unsaturated bond on a Ga atom bonded to three N atoms, close to the interface of SiO$_2$ on the polar faces of GaN, 0.7 Å into the GaN from interface 1, the Ga face, (0001), of GaN against SiO2, total charge 0, reaction: among the atoms of Ga• + HF, a step that breaks Ga-O, Ga-F, Ga-O and O-H and forms Ga-F and H-H / LC-ωPBE (remark: one path at one site in one model; an end point may not be fully relaxed; may include a change elsewhere in the stack; not checked against measurements) / relative energy of the final state (zero: separated neutral dangling bond and HF gas molecule): -0.73 eV / reaction energy from isolated reactants to isolated products: 0.42 eV
a Si dangling bond (backed by three Si) near the interface of HfO2 on Si(001), 0.6 Å into the Si from interface 1, the upper (001) face of Si against HfO2, total charge 0, reaction: among the atoms of Si• + HF, a step that breaks Si-Si, Hf-F and O-H and forms Si-F, Si-H and O-Hf / LC-ωPBE (remark: one path at one site in one model; an end point may not be fully relaxed; the path dips below its end; not checked against measurements) / relative energy of the final state (zero: separated neutral dangling bond and HF gas molecule): -0.93 eV
an As dangling bond (backed by one As, one Ga and one In) near the interface of Al2O3 on As-terminated In0.5Ga0.5As(001), 1.4 Å into the In0.5Ga0.5As from interface 2, the lower As-terminated (001) face of In0.5Ga0.5As against Al2O3, total charge 0, reaction: among the atoms of As• + HF, a step that breaks As-H and forms As-H / HSE06 (remark: one path at one site in one model; the dangling bond's spin starts on another atom; the products have a lower arrangement; not checked against measurements) / relative energy of the final state (zero: separated neutral dangling bond and HF gas molecule): -1.32 eV